{"formula": "cyclo[CCHCHCHCHCH]* on Mo(111)", "xc": "rev-vdW-DF2", "d_min(C–Mo), adsorbate C to surface Mo [Å]": 2.13, "r_max(C–C), adsorbate-internal bonds [Å]": 1.51}